Simulation summary

Task: estimate the HSE06 hybrid DFT result for the Nb-S pair (NbHf–SO) in monoclinic hafnium dioxide (charge 0, spin 1/2, on the O site with 3 Hf at a mean 2.08 Å, about C1 symmetry, nucleus: Hf with 6 O at 2.04 to 2.34 Å and 1 S at 2.38 Å, 4.41 Å from the atom with the most spin) (remark: hardly checked against measurements for such a metal; the isotropic part lacks core polarization).
Answer: isotropic ¹⁷⁷Hf hyperfine coupling a 20.1 MHz and axial ¹⁷⁷Hf hyperfine coupling b (A∥ = a + 2b) 1.26 MHz